Computed values

At the r2SCAN ΔSCF level, amorphous InZnO_x (In/Zn = 1/2) (defect-free) (remark: such values missed their lab check; a learned potential made the glass) shows a change in the mean O 1s − In 3d binding-energy difference relative to crystalline In₂O₃, mean over 7 quenched samples of -0.01 eV, a change in the mean O 1s − In 3d binding-energy difference relative to crystalline In₂O₃, lowest of 7 quenched samples of -0.08 eV, a highest value over 7 quenched samples of the change in the mean O 1s less In 3d binding-energy difference relative to crystalline In₂O₃ of 0.09 eV, a 1σ of Δ⟨E_B(O 1s) − E_B(In 3d)⟩ over 7 quenched samples of 0.06 eV, a change in the mean O 1s − Zn 2p binding-energy difference relative to crystalline ZnO, mean over 7 quenched samples of -0.51 eV and a change in the mean O 1s − Zn 2p binding-energy difference relative to crystalline ZnO, lowest of 7 quenched samples of -0.59 eV. At the HSE06 ΔSCF on r2SCAN geometries level, amorphous In-Zn oxide (In:Zn = 1:5) (defect-free, quenched sample 3) (remark: such values missed their lab check; a learned potential made the glass) shows a change in the mean O 1s − In 3d binding energy difference relative to crystalline In₂O₃ of -0.02 eV and a change in the mean O 1s − Zn 2p binding energy difference relative to crystalline ZnO of -0.39 eV. At the r2SCAN ΔSCF level, amorphous In-Ga-Zn oxide (In:Ga:Zn = 3:1:1) (defect-free, quenched sample 7) (remark: such values missed their lab check; a learned potential made the glass) shows a change in the mean O 1s − In 3d binding energy difference relative to crystalline In₂O₃ of 0.02 eV, an offset of the mean oxygen 1s minus gallium 2p binding-energy difference from the crystalline beta-Ga₂O₃ value of -0.34 eV and a change in the mean O 1s − Zn 2p binding energy difference relative to crystalline ZnO of -0.53 eV. At the r2SCAN ΔSCF level, amorphous InZnO_x (In/Zn = 1/3) (defect-free) (remark: such values missed their lab check; a learned potential made the glass) shows a change in the mean O 1s − In 3d binding-energy difference relative to crystalline In₂O₃, mean over 7 quenched samples of 0.01 eV, a change in the mean O 1s − In 3d binding-energy difference relative to crystalline In₂O₃, lowest of 7 quenched samples of -0.10 eV, a highest value over 7 quenched samples of the change in the mean O 1s less In 3d binding-energy difference relative to crystalline In₂O₃ of 0.06 eV, a 1σ of Δ⟨E_B(O 1s) − E_B(In 3d)⟩ over 7 quenched samples of 0.05 eV, a change in the mean O 1s − Zn 2p binding-energy difference relative to crystalline ZnO, mean over 7 quenched samples of -0.48 eV and a change in the mean O 1s − Zn 2p binding-energy difference relative to crystalline ZnO, lowest of 7 quenched samples of -0.57 eV.